Task: estimate the LAK on r²SCAN geometries result for an O atom (bonded to 2 In, 1 Ga and 1 Zn; 3.16 Å from the defect) at interstitial H (charge -1; as H on metal; nearest metals In at 1.9 Å, Zn at 1.9 Å, Zn at 2.5 Å, In at 3.2 Å and In at 3.3 Å) in InGaZnO4 (amorphous, quench rate = 3 K/ps) (remark: such values missed their lab check; a learned potential made the glass; usually not the lowest form at this charge; includes a lasting rearrangement of the glass).
Answer: quadrupole coupling C_Q of ¹⁷O 1.79 MHz